| Crystal | Symmetry | Case | Method | Remark | Result |
|---|---|---|---|---|---|
| interstitial O₂ molecule in a-InZnO with In:Zn = 1:5 | - | mean over sites beside voids | r2SCAN | a learned potential made the glass; not checked against measurements, and a related check on crystals missed; the sites that gave a value needn't be typical | effective U parameter (correlation energy) 0.59 eV |
| oxygen vacancy (V_O) close to the interface between amorphous Al₂O₃ and amorphous In₃GaZn₂O₈ | - | site with 1 Al, 1 Ga and 1 In neighbors in amorphous In₃GaZn₂O₈, 0.1 Å away from interface 1 | TASK | one site in one model; shallow levels aren't counted; a lower structure may be missing | Fermi-level-independent charge state in the band gap of amorphous In₃GaZn₂O₈ 2 e |
| α-PbO₂ phase of TiO₂ with 2 indium in place of titanium and 1 oxygen vacancy per 8 formula units | - | stress-free, lowest-energy arrangement identified | LDA | the same calculation in r2SCAN+rVV10 missed its lab check; the α-PbO2-type cell is partly reconstructed; these methods wrongly put other TiO2 phases below rutile; the α-PbO2-type cell's phonons weren't tested | total energy referenced to the rutile polymorph -2.7 meV per formula unit |
| gaseous BCl2(OSiH3) | - | name: dichloro(siloxy)borane | ωB97X-D3(BJ) | - | zero-point vibrational energy (ZPVE) 1.019 eV; smallest harmonic wavenumber 88 cm^-1; ω_max (harmonic) 2294 cm^-1 |
| ZrO₂:Ti (Pca2₁, Ti on 3.12% of cation sites) | - | cell relaxed to zero stress, single Zr₃₁TiO₆₄ SQS, all units switched together via the tetragonal structure | r²SCAN+rVV10 | not checked against measurements | polarization switching barrier 37.3 meV per formula unit; energy difference between the reversed and initial states at fixed dopant positions 0.0 meV per formula unit; P_sp (half the switching charge along c) 53.2 μC/cm² |
| substrate-free Hf₀.₅Zr₀.₅O₂ film with a thickness of 8 cation layers, cut parallel to the (101) plane of the polar Pca21 crystal | - | c as the polar axis, Hf and Zr alternating plane by plane, 2 O removed from each face of the 37 Å² slab cell with 2 F added for each one | PBEsol on r²SCAN+rVV10 geometries | not checked against measurements; it may have no barrier to the lower form; only metastable | vacuum level (VL) offset of the +P face with respect to the −P face -1.67 eV |
| CH₃CCC(CH₃)O on Mo(110) | - | - | optB88-vdW//rev-vdW-DF2 | the same calculation in rev-vdW-DF2 missed its lab check | ΔE_ads (negative for stable adsorption) -4.81 eV; formation energy relative to CH₄(g), H₂O(g) and H₂(g) 2.53 eV |
| Ir(111) + 1.3 Br/nm² (adsorbed on the bare surface) | - | removal of one surface atom as Ir(g), periodic surface cell, 0.76 nm² in area | RPBE//r²SCAN+rVV10 | not checked against measurements; an upper bound | energy required for removal at the least strongly held site found, any ligands being taken from the surface 7.60 eV |
| pristine W(110) | - | reaction [C5H7O2]* + Zr(NMe2)4 → NMe2* + [C5H7O2]Zr(NMe2)3* (Zr(NMe2)4 = tetrakis(dimethylamido)zirconium) at a full inhibitor layer of acetylacetone (enol) (bound by Hacac → C5H7O2* + ½ H2; 2.7 per nm²), 1.48 nm² of surface per supercell | rev-vdW-DF2//r²SCAN+rVV10 | not checked against measurements; a higher saddle may lie on the way | ΔE_TS (vs. separated reactants) 2.44 eV; ΔE‡ (from the adsorbed state) 3.09 eV |
| wurtzite ZnO(0001) slab prefluorinated with 5.6 bridge-site F/nm² and then modified by substituting 2 F for each of 3.7 O/nm² | - | periodic surface cell, 1.08 nm² in area | HSE06//r²SCAN+rVV10 | the polar slab has an unscreened field | valence band edge of the top half of the slab, referenced to the vacuum level -8.37 eV; CBM of the slab's upper half vs. vacuum -5.38 eV |
| isolated neutral P–Ir atom pair | - | lowest electronic state found, classical scattering, repulsive part of the potential, vs. center-of-mass energy | scalar-relativistic Hartree-Fock | not checked against measurements | cross section for momentum transfer at an energy of 100 eV 3.97 Å²; cross section for momentum transfer at an energy of 300 eV 2.51 Å²; cross section for momentum transfer at an energy of 1000 eV 1.34 Å²; cross section for momentum transfer at an energy of 3000 eV 0.682 Å² |
| the gas-phase reaction Zn(OH)2 → Zn(OH) + OH | - | - | a collision-limit estimate on r²SCAN-D4//PBE0-D3(BJ) | not checked against measurements | upper-bound log10 k(p→∞) at 200 °C, with k in s⁻¹ -26.5; upper-bound log10 k(p→∞) at 300 °C, with k in s⁻¹ -18.9; upper-bound log10 k(p→∞) at 400 °C, with k in s⁻¹ -13.5 |
| gas-phase dissociation Si(NMe2)2(OMe) → Si(NMe2)(OMe) + NMe2 | - | - | PBE0-D3(BJ)//ωB97X-D3(BJ) | not checked against measurements | energy required to break the bond at T = 0 K 1.91 eV |
| clean ruthenium (0001) surface | - | ordered monolayer of the phosphonic acid C8H19O3P (R-PO(OH)2 → RPO3H* + ½ H2, R = octyl), packing density 4.54 molecules/nm², 2 per supercell | optB88-vdW on rev-vdW-DF2 geometries | this kind of calculation missed its lab check; such changes were mostly too negative; noisy by about 0.05 eV | ΔWF upon coating -2.67 eV |
| an isolated pair of neutral P and Mo atoms | - | lowest electronic state found, head-on collision, by centre-of-mass energy | scalar-relativistic MP2 | not checked against measurements; less sure, as one determinant describes the pair poorly | minimum approach distance at an energy of 100 eV 1.017 angstrom |
| InEt3 adsorbed on amorphous InGaZnO4 with 6.9 OH per nm² | - | 0.86 intact molecules per nm² | RPBE-D3//r²SCAN+rVV10 | not checked against measurements; one small patch, and a learned potential made the glass; the surface is metastable, as it has a lower form | binding energy to the surface (negative if bound) -1.23 eV |
| amorphous multicomponent oxide with In, Ga and Zn cations in a mole ratio of 4:2:3 | - | O atom (bonded to 1 In, 1 Ga and 1 Zn; 2.92 Å from the defect) at an O vacancy holding one H (charge -1; as H on metal; the missing O was bonded to 1 In, 1 Ga and 2 Zn; nearest metals Ga at 1.7 Å, Zn at 2.1 Å, In at 2.5 Å, Zn at 2.9 Å and Zn at 3.5 Å) | r2SCAN | such values missed their lab check; a learned potential made the glass; it may ionize in a larger cell; metals trap two of the electrons, and in HSE06 such forms are almost never as stable as charge +1 | ¹⁷O quadrupole coupling C_Q (eQV_zz/h) 4.96 MHz; asymmetry parameter of the nuclear quadrupole interaction 0.44 |
| e + Nb(SH)₅ → SH + Nb(SH)₄+ + 2e (dissociative ionization, gas phase) | - | - | r²SCAN-D4//ωB97X-D3(BJ) | not checked against measurements | thermochemical threshold at 0 K 9.26 eV |
| Br⁺ + Sn + 2e⁻ channel in the electron ionization of gas-phase SnBr | - | - | PBE0-D3(BJ)//ωB97X-D3(BJ) | not checked against measurements; an atom's spin-orbit lowering may be too small | thermochemical threshold at 0 K 15.15 eV |
| Hg | R3̄m, #166 | structure optimized with r2SCAN | HSE06 | the lattice has imaginary phonons at 295 K in one or more functionals | product of bulk resistivity and electron mean free path for current along a, with constant mean free path 13.1 ×10⁻¹⁶ Ω m²; resistivity–mean free path product for transport along c, constant-λ approximation 9.78 ×10⁻¹⁶ Ω m²; ρ_0λ from the directionally averaged conductivity in the constant-mean-free-path approximation 11.8 ×10⁻¹⁶ Ω m² |
| the reaction CCN* → CN* + C* on Si-terminated PtSi(011) (axes b < a < c) | - | - | optB88-vdW//rev-vdW-DF2 | not checked against measurements | reaction energy at infinite separation of the adsorbed species 1.00 eV |
| α-AlF3(01-12) at its sixfold site | - | ligand transfer F* + SiCl4 → Cl* + SiFCl3, which hands Cl to a top Al atom (originally bonded to 6 F; already with 2 Cl in place of as many F), 1.92 nm² cell | r²SCAN+rVV10 | the saddle covers only part of the step | interatomic Cl-Al distance in the activated complex (bond made by the reaction) 3.83 angstrom; interatomic Si-F distance in the activated complex (bond made by the reaction) 4.19 angstrom; r(Si-Cl) at the TS, bond broken 2.85 angstrom; r‡(F-Al), shorter of two cleaved bonds 1.76 angstrom; F-Al distance at the transition state, a bond that the reaction breaks, longer of two 1.82 angstrom; lower bound on the imaginary frequency of the transition state 129 cm^-1 |
| Pt₇Zn₁₂ | Pbam, #55 | - | optB88-vdW//rev-vdW-DF2 | not checked against measurements | harmonic formation free energy at 200 °C -0.471 eV/atom; harmonic formation free energy at 300 °C -0.469 eV/atom; harmonic formation free energy at 400 °C -0.466 eV/atom |
| clean Si(001)-2x1 | - | reaction SiH2(g) → SiH2* (addition to dangling bonds; the Si atom bridges the two sites) at the two atoms of one dimer (bare Ge and bare Ge), slab model with a 2.36 nm² lateral cell | r²SCAN+rVV10 | - | r(Si-Ge) of the shorter of the two newly formed bonds in the final state 2.34 angstrom; newly formed Si-Ge bond length in the product (longer of two) 2.36 angstrom |
| gas-phase reaction LaHCl2 → LaCl2 + H | - | - | PBE0-D3(BJ) | - | length of the La-H bond to the dissociating ligand before dissociation 2.079 angstrom; total Mayer-Wiberg bond order to the leaving ligand 0.86; relaxed force constant of the cleaved bond, before cleavage 109 N/m; net Bader charge on the leaving group in the reactant -0.62 e; electronic dissociation energy to unrelaxed fragments 285 kJ/mol |
| Cu | Fm3̄m, #225 | rhenium on the copper sublattice at the γ_us configuration for (111) slip by 1/6[112̄] | r2SCAN | - | Q_Bader(Re), site nearest the fault plane 0.02 e; distance between rhenium and its closest atom, for Re on the site nearest the fault plane 2.508 angstrom; Bader charge on Re in the bulk-like region far from the fault 0.01 e; shortest bond length of Re in the bulk-like region away from the fault 2.558 angstrom; relaxation volume far from the fault 4.3 Å³ |
| gaseous TiCp(OMe)3 | - | name: (cyclopentadienyl)trimethoxotitanium | ωB97M-V//ωB97X-D3(BJ) | not checked against measurements | vertical ionization potential 8.69 eV; IP_ad 7.95 eV; adiabatic EA 0.70 eV; anion VDE 1.36 eV |
| amorphous In-Ga-Zn oxide (In:Ga:Zn = 1:1:4) | - | Zn atom (bonded to 4 O at 1.96 to 2.05 Å), defect-free, quenched sample 3 | r2SCAN | such values missed their lab check; a learned potential made the glass | zinc-67 quadrupolar coupling C_Q 19.6 MHz; asymmetry parameter of the nuclear quadrupole interaction 0.54 |
| HfO₂ | P4₂/nmc, #137 | As interstitial defect (Asᵢ) | DD-RSH-CAM | this charge state isn't settled | shortest As–O separation, defect charge +5 1.65 angstrom; shortest As–O separation, defect charge +4 1.73 angstrom; shortest As–O separation, defect charge +3 1.74 angstrom; shortest As–O separation, defect charge -1 1.83 angstrom; shortest As–Hf separation, defect charge -3 2.58 angstrom |
| amorphous multicomponent oxide with In, Ga and Zn cations in a mole ratio of 1:3:6 | - | O atom (bonded to 2 Ga and 2 Zn at 1.88 to 2.10 Å), pristine, quenched model 2 | r²SCAN with semicore states | such values missed their lab check; a learned potential made the glass | ¹⁷O quadrupole coupling C_Q (eQV_zz/h) 2.86 MHz |
| InP | F4̄3m, #216 | under [100] uniaxial compressive stress | r2SCAN | - | length of the most stretched In–P bond at 22% compressive strain 2.552 angstrom; length of the most stretched In–P bond at 24% compressive strain 2.555 angstrom; length of the most stretched In–P bond at 26% compressive strain 2.559 angstrom; length of the most stretched In–P bond at 28% compressive strain 2.563 angstrom; length of the most stretched In–P bond at 30% compressive strain 2.568 angstrom |
| regular Si-Si bond with added H near the interface of nitrided SiO2 on Si(001) | - | located in Si, interface 1 at a distance of 1.2 Å | HSE06 | one site in one model; a metastable level; the defect moves or rebonds away from this site; this method missed its lab check | ε(+1/0) − E_VBM, Si 0.86 eV; ε(0/-1) − E_VBM, Si 0.80 eV |